Calculated properties

Calculations on the (100) facet of Mg$_2$AuGaSe$_4$ (I-42m) (film 8.9 angstroms in thickness) with HSE yield a mean distance to the nearest neighbour of 2.415 Å, a distance between the film's outermost nuclei of 9.257 Å and a shortest distance between two atoms of 2.325 Å.